Q: What does r2SCAN give for Ir2InSi2 in I4/mmm?
A: The perceptual lightness L* is 71, the a* is 3, the CIELAB b* is -7 and the C* is 8.

Q: What does r2SCAN give for CsNaNiH6 in P312?
A: The ΔE(VB1–VB2) is 0.00 eV.

Q: What does r2SCAN+rVV10 give for C12H18O4 in P-1?
A: The energy above the ground-state hull is 130 meV atom⁻¹, the cohesive energy (E_coh) is 4.63 eV/atom and the crystallographic density Dx is 1.36 g/cc.

Q: What does r2SCAN give for Sc2ZrN3 in Immm (remark: metallic, and in good metals electrons carry most of the heat)?
A: The electronic thermal conductivity from the Wiedemann–Franz law at 300 K is 66 W/(m K), the bulk-to-shear modulus ratio is 1.31, the vl is 9.34 km/s, the S-wave velocity VS is 5.74 km/s, the Debye-averaged speed of sound is 6.34 km/s, the T_Debye is 834 K and the amorphous limit of the lattice thermal conductivity is 2.3 W/(m K).

Q: What does r2SCAN+rVV10 give for Na3DyBr6 in R3?
A: The cell volume per atom is 30 A^3/atom.

Q: What does r2SCAN give for K4TcO5 in I4?
A: The effective density of states at the valence band edge at 300 K is 1.1e+21 cm^-3, the energy separation to the next valence band of the same spin is 1.70 eV and the absolute VBM↑–VBM↓ separation is 1.45 eV.

Task: estimate the r2SCAN result for Tb2NiAs2 in P6_3/mmc (remark: metallic, and in good metals electrons carry most of the heat).
Answer: bulk-to-shear modulus ratio 1.88, vl 4.57 km/s, S-wave velocity VS 2.55 km/s, Debye-averaged speed of sound 2.84 km/s, T_Debye 308 K and amorphous limit of the lattice thermal conductivity 0.71 W/(m K)

Task: estimate the r2SCAN+rVV10 result for TaOsTe4 in Pmn2_1.
Answer: calculated electronic band gap Eg with SOC included 0.00 eV

Task: estimate the r2SCAN+U result for NaMn(SO4)2 in P-1.
Answer: net magnetization 0.3 μ_B/atom

Task: estimate the r2SCAN result for Ti4NiC2 in Cmcm (remark: metallic, and in good metals electrons carry most of the heat).
Answer: bulk-to-shear modulus ratio 1.69, vl 8.15 km/s, S-wave velocity VS 4.69 km/s, Debye-averaged speed of sound 5.21 km/s, T_Debye 670 K and amorphous limit of the lattice thermal conductivity 1.8 W/(m K)

Task: estimate the r2SCAN result for Pd2AuBi2 in C2/m.
Answer: distance between the nearest palladium and bismuth atoms 2.75 Å and shortest Au–Au bond length 2.79 Å

Task: estimate the r2SCAN+rVV10 result for CuGaTeSe in R3m.
Answer: B0 61 GPa

Q: What does r2SCAN+rVV10 give for ScZrTe2 in P4mm?
A: The D(EF) with spin-orbit interaction is 0.19 per eV per atom.

Task: estimate the r2SCAN+rVV10 shifted to the HSE06 gap result for Ag2MnSiSe4 in Pmn2_1.
Answer: refractive index extrapolated to infinite wavelength 2.56, electronic part of the relative permittivity (εel) 6.54, refractive index at a wavelength of 589 nm 2.83, Δn(λ → ∞) 0.097, birefringence at 589 nm 0.067 and direct absorption onset at α = 1 μm⁻¹ 2.18 eV

Task: estimate the r2SCAN+rVV10 result for Ag2PbHgBr6 in R3.
Answer: number of 4d electrons per silver atom in filled states 9.9, centroid of the occupied Ag 4d PDOS (E_VBM = 0) -2.37 eV, number of 6s electrons per lead atom in filled states 2.0, centroid of the occupied Pb 6s PDOS (E_VBM = 0) -7.17 eV, number of 6p electrons per lead atom in filled states 1.4 and number of 5d electrons per mercury atom in filled states 10

Task: estimate the r2SCAN+rVV10 shifted to the HSE06 gap result for Tl2PbCl8 in C2/m.
Answer: refractive index n for 589 nm light polarised almost normal to the a–b plane 2.03, nb(589 nm) 2.03 and refractive index for 589 nm light polarised at an angle of 3° to the a-axis 2.28

Task: estimate the r2SCAN result for KBe2B2O4(BO3) in Pmn2_1.
Answer: pressure coefficient of the band gap dE_g/dP 65.0 meV/GPa, calculated V(dE_g/dV) -4.14 eV, calculated rate of change of the minimum vertical gap with the natural logarithm of volume -3.74 eV and B 63.6 GPa

Q: What does r2SCAN+rVV10 give for C8H24Ge4MnN2S10 in I-4?
A: The B0 is 18 GPa.

Q: What does r2SCAN+rVV10 give for CuC4N10H10Br2 in P-1?
A: The electron mass 7° off the [1−10] direction is 11 m_e and the electron effective mass at 7° from the c axis is 20 m_e.

Q: What does r2SCAN+rVV10 shifted to the HSE06 gap give for chalcopyrite InAlAs2 in I-42d?
A: The ordinary refractive index at 589 nm is 3.54 and the refractive index nc at 589 nm is 3.47.

Q: What does r2SCAN give for La2Ir7 in R-3m?
A: The ΔEf is -0.5 eV/atom.

Task: estimate the r2SCAN result for Na2SrHfS4 in P2/m.
Answer: density-of-states mass of conduction electrons 1.1 m_e, effective density of states in the conduction band at 300 K 2.9e+19 cm^-3, splitting between the lowest and second-lowest conduction bands 1.49 eV, effective mass of holes 0.81 m_e, DOS effective mass m*_DOS (holes) 1.5 m_e and effective density of states at the valence band edge at 300 K 4.4e+19 cm^-3

Task: estimate the r2SCAN result for L12 Co3Pt.
Answer: Co-site μ_spin magnitude (incl. SOC) 2.12 μ_B, Pt-site μ_spin magnitude (incl. SOC) 0.36 μ_B and net spin moment with SOC 6.38 μB per formula unit

Task: estimate the r2SCAN result for Mn2VAl in P4/mmm.
Answer: main component Vzz of the EFG tensor at Mn -1.09 ×10²¹ V/m², quadrupole asymmetry parameter for manganese 0.00, Mn quadrupolar coupling constant CQ (absolute value) 8.67 MHz, highest NQR transition frequency for Mn 2.60 MHz, main component Vzz of the EFG tensor at V 1.49 ×10²¹ V/m² and quadrupole asymmetry parameter for vanadium 0.00